DFT results

* fluorinated α-Al$_{2}$O$_{3}$(0001), θ(F) = 10.2 nm⁻², ligand transfer F* + TiCl4 → Cl* + TiFCl3, which hands Cl to a top Al atom (originally bonded to 2 O and 2 F; already with 1 Cl in place of as many F), 1.37 nm² cell: RPBE//r2SCAN+rVV10 (remark: not checked against measurements; the starting surface has a lower form) energy of adsorption before the reaction step (negative if bound) 0.23 eV, E$_{rxn}$, isolated reactants to isolated products 1.20 eV
* Al$_{3}$YN$_{4}$ (Cm, #8), scandium at the aluminum position ($\mathrm{Sc_{Al}}$), an ordered alloy, on the 2a site with 4 N neighbours at a mean 1.95 Å, in the growth that favours it most, with chemical potentials relative to the elements of -3.33 eV for Sc and -2.23 eV for Al: r2SCAN with HSE06 band edges (remark: the host itself is unstable; the chemical potentials are unsure; not checked against measurements) formation energy in the 0 charge state with the Fermi level at the valence band maximum 0.15 eV, formation energy in the -1 charge state with the Fermi level at the valence band maximum 4.38 eV, E$_{form}$ (E$_{F}$ at midgap) 0.15 eV
* a Ga vacancy near the interface of HfO2 on GaAs(110), 7.1 Å into the GaAs from interface 2, the lower (110) face of GaAs against HfO2, at a site bonded to 4 As: hybrid DFT (HSE06) (remark: one site in one model) spin-only total magnetic moment of the supercell, charge state -3 0.00 μB, R$_{min}$(As-As) across the vacancy (charge -3) 3.46 angstrom
* regular Si-O bond near the Hf$_{0.5}$Zr$_{0.5}$O$_{2}$(100) (orthorhombic)/SiO$_{2}$ (amorphous) interface, 0.1 Å into the amorphous SiO2 from interface 2, total charge 0, reaction: among the atoms of Si-O + H2, a step that breaks Si-O and H-H and forms Zr-O, Si-H and O-H: RPBE (remark: one path at one site in one model; a more direct path may be much lower; not checked against measurements) forward reaction barrier 2.85 eV, E$_{a}$,rev 0.82 eV
* reaction NiCl$_{2}$(g) + SiH$_{2}$Cl$_{2}$(g) → Ni(SiHCl$_{2}$)Cl(g) + HCl(g): transition-state theory with Eckart tunneling on ωB97M-V//ωB97X-D3(BJ) (ωB97X-V for some structures) (remark: not checked against measurements; needs a change of spin, so may be far slower; another path, which needs no crossing of spins, may set the rate) log10 of the ratio of the singlet-path reaction rate to the collision rate at 100 °C in the high-pressure limit -15.4, log10 of the ratio of the singlet-path reaction rate to the collision rate at 200 °C in the high-pressure limit -13.0, log10 of the ratio of the singlet-path reaction rate to the collision rate at 300 °C in the high-pressure limit -11.5, log10 of the ratio of the singlet-path reaction rate to the collision rate at 400 °C in the high-pressure limit -10.3
* zinc substituting for silicon near the interface of amorphous SiO$_{2}$ on amorphous InGaZnO$_{4}$, 2.1 Å into the amorphous SiO2 from interface 2, at a site bonded to 4 O, Fermi level at the VBM of amorphous InGaZnO4, against hcp Zn and Si: HISS (remark: one site in one model; includes a wider rearrangement of the stack; not converged with the cell's size; a hybrid's energy for a metal is a doubtful reference; not checked against measurements) formation energy for a defect charge of +1 7.91 eV, formation energy for a defect charge of 0 7.42 eV, formation energy for a defect charge of -1 9.88 eV, formation energy for a defect charge of -2 12.16 eV
* oxidation of the Ge–Ge bond in the Ge model cluster Ge(OH)F$_{2}$-GeH$_{3}$ by aqueous H$_{2}$O$_{2}$, 3 further explicit waters, etchant at 1 mol/L, a second alternative to the lowest path found, multistep oxidation: ωB97M-V/SMD//B3LYP-D4 (remark: this method missed its lab check; ωB97M-V's barriers for Ge and SiGe are far above those from measured etch rates) ΔG‡(25 °C, largest rise from reactants or any earlier minimum) 122.1 kJ mol⁻¹
* disilicon dinitride oxide, O knock-on, sinoite structure, axes c < b < a, bonded to 2 Si, 200-atom cell at 0 K, kicked along [-0.39 1 -0.21], 48° from pointing at a bonded neighbour, on a line that passes 0.6 Å from the N atom 2.6 Å ahead, one trajectory after a recoil of 22.6 eV: r2SCAN molecular dynamics potential energy increase ΔU with respect to the ideal lattice after 2.73 fs 2.33 eV, potential energy increase ΔU with respect to the ideal lattice after 4.1 fs 4.31 eV, potential energy increase ΔU with respect to the ideal lattice after 5.52 fs 5.35 eV, potential energy increase ΔU with respect to the ideal lattice after 8.61 fs 6.63 eV, potential energy increase ΔU with respect to the ideal lattice after 12.83 fs 10.50 eV, potential energy increase ΔU with respect to the ideal lattice after 18.96 fs 12.56 eV
* otherwise uncovered (10-10) surface of GaN, reaction H* + H* → H2(g) (recombinative desorption) at two bonded surface atoms (Sc-H and N-H), 1.32 nm² cell: RPBE//r2SCAN+rVV10 (remark: r2SCAN+rVV10 missed its lab check on barriers) E$_{a}$ 0.80 eV, reverse reaction barrier relative to the adsorbed product state 0.40 eV, overall reaction barrier, maximum energy rise from any state to a subsequent state, including product desorption 0.80 eV
* titanium disilicide (Cmcm, #63), bromine hopping between interstitial positions, at rest Br takes a site of Si and pushes that atom out, in the fastest direction, along [001], under 1 bar of Br2, as if the solution stayed dilute and no compound formed: r2SCAN + harmonic transition-state theory (remark: not checked against measurements; the lowest interstitial has a host atom off its site, which may take a high barrier to reach; the small cell strains the saddle, raising its energy; one hop wasn't confirmed by a DFT saddle, so a barrier may be higher; a lower path may have been missed; reaching this path from the most stable site may cost more) log10 permeability in atoms/(m·s) at 100 °C -103.4, log10 permeability in atoms/(m·s) at 400 °C -49.6, log10 permeability in atoms/(m·s) at 800 °C -24.5
* amorphous In-Zn oxide (In:Zn = 1:5), O atom (bonded to 4 Zn; 3.53 Å from the defect) at an O vacancy (charge 0; the missing O was bonded to 4 Zn; nearest metals Zn at 1.7 Å, Zn at 1.7 Å, Zn at 1.8 Å, Zn at 2.4 Å and Zn at 3.2 Å): HSE06 on r2SCAN geometries (remark: such values missed their lab check; a learned potential made the glass) C_Q(¹⁷O) -3.32 MHz
* monoclinic zirconium dioxide, magnesium at the zirconium position neighboring tantalum at the zirconium position ($\mathrm{Mg_{Zr}}$–$\mathrm{Ta_{Zr}}$), charge -2, spin 1/2, about C1 symmetry, nucleus: O with 1 Zr at 1.98 Å, 1 Ta at 2.00 Å and 1 Mg at 2.16 Å, 2.0 Å from the atom with the most spin: DD-PBE0 on HSE06 geometries isotropic ¹⁷O hyperfine constant A$_{iso}$ 5.59 MHz, ¹⁷O anisotropic HFCC A$_{aniso}$ (A∥ = A$_{iso}$ + 2A_aniso) -2.33 MHz, ¹⁷O quadrupolar coupling constant C$_{Q}$ -1.60 MHz, local spin population from Voronoi analysis 0.033 electrons